Q: What does DFT (r2SCAN) give for a Mg atom occupying a Ti lattice site in hexagonal pentatitanium trisilicide (Ti5Si3) (space group P63/mcm) (energetically preferred site among the inequivalent ones)?
A: The local magnetic moment on Mg is 0 μ_B, the relaxation volume is 3.5 Å3, the d_min(Mg-Si) is 2.59 Å and the d_min(Mg-Ti) is 3.14 Å.